| compound | space group | theory | remark | SrCd$_{2}$N$_{2}$–BaCd$_{2}$N$_{2}$ mixing energy (P$\bar{3}$m1 endmembers as reference) [meV per atom] |
|---|---|---|---|---|
| BaCd$_{4}$N$_{4}$Sr | C2/m, no. 12 | WC | doubtful: it includes the strain energy of another functional's geometry | 9.745 |